Compound  Space group  Case  Functional  Remark  Result  experiment
monoclinic BiOsSe(010) slab  P2₁/c  6.4 Å film  rev-vdW-DF2  -  EA 4.45 eV  -
SrSn2Se3  P-3m1  (10-10) surface, 7.4 Å film  DFT (r2SCAN)  doubtful: it includes the strain energy of another functional's geometry  E_surf 0.42 J/m²  -
rhombohedral Bi₄GaAl₃Cd₄Te₄  R3m  -  SevenNet-0 (machine-learned potential)  -  atomic volume 35.2 Å3/atom  -
monoclinic In₅P₃As₂  C2  -  DFT (r2SCAN)  -  orientationally averaged effective hole mass (harmonic average) 0.113 m_0  -
orthorhombic TaCuRb₂Se₄(010) slab  Fddd  13.8 Å film  HISS  -  calculated direct gap Eg,dir 2.825 eV  -
CdMgS₂  -  slab model of the (010) surface, about 13 Å thick  DFT-PBEsol  -  calculated band gap 1.15 eV  -
3R-niobium disulphide  -  -  PBEsol+DMFT  -  largest lasting magnetic moment of any d shell in the paramagnetic regime 0.252 μB; largest instantaneous d-shell magnetic moment 1.690 μB; quasiparticle mass enhancement 1/Z 1.177  -
hexagonal Pt₂Fe(101̄0) slab  P6̄2m  12.7 Å film  hybrid DFT (HSE06)  doubtful: it includes the strain energy of another functional's geometry  E_surf 1.76 J/m²  -
In2PSb  P-3m1  neutral P vacancy (site 1 of 2), 36-atom cell  DFT (r2SCAN)  -  electronic DOS in a window of about ±0.4 eV centered on the Fermi energy 0.386 states/eV per atom  -
SrPtWO6  P312  (11-20) surface, 5.2 Å film  DFT-PBEsol  doubtful: a missing or small moment may come from starting with too little spin, or none  ionization potential (IP) 5.95 eV  -
orthorhombic Mo₃W₂Nb  Cmmm  -  r2SCAN+D3(BJ)-ATM  -  electronic DOS in a window of about ±0.2 eV centered on the Fermi energy 0.444 states/eV per atom  -
trigonal AlNiYb  P31m  -  DFT-PBEsol  doubtful  cell parameter a 6.596 Å; cell length c 4.103 Å  -
triclinic Al₄Ga₃InN₈  P1  Al_Ga (q = 0) (site 2 of 3), 32-atom cell, from the pure elements  DFT-PBEsol  doubtful: it relaxed to a cell whose proportions differ from the given one's by over 8%  formation energy -1.75 eV  -
wurtzite aluminum arsenide  P6₃mc  -  DFT-PBEsol  -  E_f -0.43 eV/atom  AlAs (F-43m): formation enthalpy = -27.8 kcal/mol (298 K)
monoclinic Ga₃InAsSb₃  Pm  Ge_Sb (site 2 of 3), 1 in 12  DFT-PBEsol  -  electronic DOS in a window of about ±0.4 eV centered on the Fermi energy 0.129 states/eV per atom  -
hexagonal Rh₃Ir₃Pu₂B₄  P6/mmm  -  rVV10  -  electronic DOS in a window of about ±0.4 eV centered on the Fermi energy 0.951 states/eV per atom; spin polarization P close to the Fermi level 68.48 %; maximum atom-resolved spin moment 4.928 μB  -